{"formula": "reaction Ru(C2H5)Cp(CO)2* + O* → Ru(C2H5)Cp(CO)* + CO2* on Ru(0001)", "xc": "harmonic transition-state theory on RPBE//rev-vdW-DF2", "remark": "the saddle is only one stage's, and another may be higher; DFT didn't follow the whole path", "log10 of the forward rate constant in s⁻¹ (200 °C, per site at unit coverages)": -4.8, "log10 of the forward rate constant in s⁻¹ (300 °C, per site at unit coverages)": -1.8, "log10 of the forward rate constant in s⁻¹ (400 °C, per site at unit coverages)": 0.4, "log10 of the backward rate constant in s⁻¹ (300 °C, per site at unit coverages)": 4.4}